Crystal & Symmetry & Method & Remark & Result \\
\hline
SrSiP$_2$ & I$\bar{4}$2d & r2SCAN meta-GGA & - & Si 3p orbital occupancy per atom 2.5; P 3p orbital occupancy per atom 4.2; VBM-referenced center of mass of the occupied P 3p partial DOS -2.69 eV \\
Ag2Zn3 & R-3m & r2SCAN meta-GGA & - & average volume of silver atoms by Bader partitioning 17.1 Å³; average volume of zinc atoms by Bader partitioning 14.4 Å³ \\
Ag$_3$Sn & P6$_3$/mmc & r2SCAN meta-GGA & metallic, and in good metals electrons carry most of the heat & carrier thermal conductivity at 300 K according to the Wiedemann–Franz law 69 W m-1 K-1; Pugh's ratio B/G 3.67; v$_l$ 3.52 km/s; shear-wave speed c$_s$ 1.57 km/s; mean acoustic wave velocity 1.78 km/s; T$_{Debye}$ 199 K; amorphous limit of the lattice thermal conductivity 0.52 W m-1 K-1 \\
TiNiPdPt & I-4m2 & r2SCAN meta-GGA & - & average Bader charge of Ti 1.57 e; average Bader charge of Ni -0.07 e; average Bader charge of Pd -0.53 e; average Bader charge of Pt -0.97 e \\
Y2NiPdAl4 & Amm2 & r2SCAN meta-GGA & - & Y 4d orbital occupancy per atom 2.1; band center ε_4d − E$_F$ of occupied Y states -2.18 eV; Ni 3d orbital occupancy per atom 8.9; band center ε_3d − E$_F$ of occupied Ni states -2.11 eV; Pd 4d orbital occupancy per atom 9.3; band center ε_4d − E$_F$ of occupied Pd states -4.15 eV \\
LaNi$_2$Ga$_3$ & Cmcm & r2SCAN meta-GGA & - & B$_0$ 110 GPa \\
TbK3Si2O7 & P63/mcm & r2SCAN meta-GGA & - & B$_0$ 96 GPa \\
LaRuAl$_4$Si$_2$ & P4/mmm & r2SCAN meta-GGA & - & electric field gradient V$_{zz}$ at Si 0.99 ×10²¹ V/m²; asymmetry parameter of the electric field gradient at Si 0.00 \\
Y2Ni4GeP3 & P4mm & r2SCAN meta-GGA & - & B$_0$ 148 GPa \\
CsRb$_2$AgF$_4$ & Cmcm & r2SCAN meta-GGA & - & average volume of cesium atoms by Bader partitioning 36.3 Å³; average volume of rubidium atoms by Bader partitioning 25.6 Å³; average volume of silver atoms by Bader partitioning 21.0 Å³; average volume of fluorine atoms by Bader partitioning 17.6 Å³ \\
K$_2$CoBr$_2$Cl$_4$ & C2/m & r2SCAN+U+rVV10 & - & 3d-projected local density of states at the Fermi level per eV per cobalt atom 0.17; 4p-projected local density of states at the Fermi level per eV per bromine atom 0.67; 3p-projected local density of states at the Fermi level per eV per chlorine atom 0.26 \\
La$_2$PtAl$_6$Si$_4$ & R$\bar{3}$m & r2SCAN meta-GGA & - & ε″ (interband, 0.5 eV) 15; ε″ (interband, 0.75 eV) 21; ε″ (interband, 1 eV) 19; ε″ (interband, 1.25 eV) 16; ε″ (interband, 1.5 eV) 16; ε″ (interband, 2 eV) 21 \\
CsSrPdF$_6$ & Imma & r2SCAN meta-GGA & - & atomic volume 18.3 Å^3/atom \\
CoPt$_3$ & Pmmm & r2SCAN meta-GGA & - & average Bader charge of Co 0.68 e; average Bader charge of Pt -0.23 e \\
Li$_6$LaPd$_2$ & P4/mmm & r2SCAN meta-GGA & - & σ$_{abs}$/V for a small spherical nanoparticle in water at λ = 400–700 nm 43 μm²/μm³; σ$_{abs}$/V for a small spherical nanoparticle in water at λ = 700–1350 nm 5.2 μm²/μm³ \\
Zr$_3$NiIr$_2$InGa$_2$ & Amm2 & r2SCAN meta-GGA & - & plasma energy 2.62 eV; root-mean-square Fermi velocity 3.16 ×10⁵ m/s; product of resistivity and mean free path 27.9 ×10⁻¹⁶ Ω m²; minimum plasma frequency 1.15 eV; max. plasma freq. 4.19 eV; ρλ product along the best axis 12.7 ×10⁻¹⁶ Ω m² \\
Tb2Cu(SO4)2(TeO3)2 & P-1 & r2SCAN+U & - & maximum atomic-sphere spin moment excluding 4f moments 0.72 μ_B \\
LaMn$_2$B$_6$ & Immm & r2SCAN meta-GGA & - & C11 421 GPa; C12 95.6 GPa; C13 58.5 GPa; C22 336 GPa; C23 99.2 GPa; C33 477 GPa \\
lithium aluminum molybdate (LiAlMo$_2$O$_8$) & P$\bar{1}$ & GW (G0W0 from r2SCAN) & - & computed band gap 6.26 eV \\
CoAlSi & P2$_1$/m & r2SCAN meta-GGA & - & B$_0$ 153 GPa \\
vanadyl arsenate (VO(AsO$_4$)) & Pna2$_1$ & HSE06 hybrid DFT & - & computed minimum direct band gap 3.35 eV; computed electronic band gap E$_g$ with SOC included 3.31 eV \\
BaMgCdF$_6$ & Imma & r2SCAN shifted to the HSE06 gap & - & n$_a$(589 nm) 1.52; refractive index n$_b$ at 589 nm 1.53; refractive index along the c axis at 589 nm 1.51 \\
Zr$_5$BN$_4$ & I4/m & r2SCAN meta-GGA & - & width of the hyperbolic region 0.00 eV; average interband contribution to Im(ε) in the 800–2500 nm range 21 \\
Ti$_6$AuZn & Pm$\bar{3}$ & r2SCAN meta-GGA & - & net magnetization 0.00 μB per atom \\
rhombohedral perovskite mercury titanate & R$\bar{3}$c & r2SCAN meta-GGA & - & atomic volume 11.4 Å^3/atom \\
(H$_3$O)CdCl$_3$ & Pnma & r2SCAN+rVV10 & - & ∂E$_g$/∂p -6.3 meV/GPa; computed dE_g/d ln V 0.09 eV; computed dE_g^dir/d ln V -0.41 eV; bulk modulus B 15.0 GPa \\
NdOs4P12 & Im-3 & r2SCAN meta-GGA & metallic, and in good metals electrons carry most of the heat & Pugh's ratio B/G 1.56; v$_l$ 6.60 km/s; shear-wave speed c$_s$ 3.88 km/s; mean acoustic wave velocity 4.30 km/s; T$_{Debye}$ 512 K; amorphous limit of the lattice thermal conductivity 1.3 W m-1 K-1 \\
LaMg$_3$Ir$_2$ & C2/m & r2SCAN meta-GGA & metallic, and in good metals electrons carry most of the heat & Pugh's ratio B/G 2.83; v$_l$ 3.79 km/s; shear-wave speed c$_s$ 1.86 km/s; mean acoustic wave velocity 2.09 km/s; T$_{Debye}$ 226 K; amorphous limit of the lattice thermal conductivity 0.55 W m-1 K-1 \\
Ta3C2P & P63/mmc & r2SCAN meta-GGA & metallic, and in good metals electrons carry most of the heat & electronic thermal conductivity at 300 K from the Wiedemann–Franz law (PBEsol) 16 W m-1 K-1; Pugh's ratio B/G 1.59; v$_l$ 6.32 km/s; shear-wave speed c$_s$ 3.69 km/s; mean acoustic wave velocity 4.09 km/s; T$_{Debye}$ 525 K; amorphous limit of the lattice thermal conductivity 1.4 W m-1 K-1 \\
Au$_6$Zn$_2$Ge & C2/m & HSE06 hybrid DFT & - & computed band gap 0.00 eV \\
Mg$_{14}$ZnFeO$_{16}$ & P4/mmm & r2SCAN+U shifted to the HSE06 gap & - & ordinary refractive index at 589 nm 1.78; refractive index along the c axis at 589 nm 1.79 \\
Al(HPO$_4$)(H$_2$PO$_4$)·H$_2$O & P2$_1$/c & r2SCAN+rVV10 & - & minimum H–O interatomic distance 0.98 Å; minimum P–O interatomic distance 1.50 Å; minimum Al–O interatomic distance 1.84 Å \\